Simulation summary

[PBE+U] triclinic BaScV2O6 [P-1]: formation energy from the elements = -2.97 eV/atom
[vdW-DF] AlBN2 [P3m1]: formation energy from the elements = -1.20 eV/atom
[MACE-MPA-0 (machine-learned potential)] tetragonal InGaSeTe [P4/mbm]: formation energy from the elements = -0.42 eV/atom
[r²SCAN] BaPbSn2O6 [Cm]: formation energy from the elements = -2.05 eV/atom
[LDA] MgZn3O4 [Cm] (remark: doubtful: it includes the strain energy of another functional's geometry): formation energy from the elements = -2.00 eV/atom
[RPBE] cubic MoCrTe6 [Fm-3m] (remark: doubtful: it includes the strain energy of another functional's geometry): formation energy from the elements = 0.37 eV/atom
[PET-OMat-S (machine-learned potential)] tetragonal TlGaSeTe [P4mm]: formation energy from the elements = -0.12 eV/atom
[PET-OMAD-S (machine-learned potential)] trigonal AuCu2I3 [P3m1]: formation energy from the elements = -0.15 eV/atom